DFT results

[optB86b-vdW] CaNaClBr2 (Cmcm): theoretical bandgap energy = 4.29 eV
[HSE06@PBE] elpasolite (dipotassium sodium hexafluoroaluminate): theoretical bandgap energy = 9.52 eV